{"compound": "KScTeS", "space_group": "R3m, No. 160", "method": "r2SCAN+rVV10", "density [g/cm³]": 3.74, "energy above competing phases [meV/atom]": 43, "cohesive energy [eV/atom]": 4.39}
{"compound": "FeGaGe2", "space_group": "P-3m1, No. 164", "method": "r2SCAN meta-GGA", "density [g/cm³]": 6.68, "energy above competing phases [meV/atom]": 184, "cohesive energy [eV/atom]": 3.69, "states at Fermi level [per eV per atom]": 0.49}
{"compound": "W2NiC2", "space_group": "Pmm2", "method": "r2SCAN meta-GGA", "density [g/cm³]": 14.25, "energy above competing phases [meV/atom]": 78, "cohesive energy [eV/atom]": 7.23, "states at Fermi level [per eV per atom]": 0.32}
{"compound": "dihafnium nitride", "space_group": "Pnnm, No. 58", "method": "r2SCAN meta-GGA", "density [g/cm³]": 13.40, "cohesive energy [eV/atom]": 7.19, "states at Fermi level [per eV per atom]": 0.375}
{"compound": "Mn3Fe", "space_group": "P4/mmm, No. 123", "method": "r2SCAN meta-GGA", "density [g/cm³]": 7.00, "energy above competing phases [meV/atom]": 49, "cohesive energy [eV/atom]": 3.54, "states at Fermi level [per eV per atom]": 0.44}
{"compound": "CuSc3O5", "space_group": "P6_3/mmc, No. 194", "method": "r2SCAN meta-GGA", "density [g/cm³]": 4.06, "energy above competing phases [meV/atom]": 97, "cohesive energy [eV/atom]": 6.56}
{"compound": "PtGa2SiS6", "space_group": "C2/c", "method": "r2SCAN+rVV10", "density [g/cm³]": 4.16, "energy above competing phases [meV/atom]": 60, "cohesive energy [eV/atom]": 4.22}
{"compound": "Ba2ScCrN4", "space_group": "P-1, No. 2", "method": "r2SCAN meta-GGA", "density [g/cm³]": 5.30, "energy above competing phases [meV/atom]": 78, "cohesive energy [eV/atom]": 5.09, "states at Fermi level [per eV per atom]": 0.13}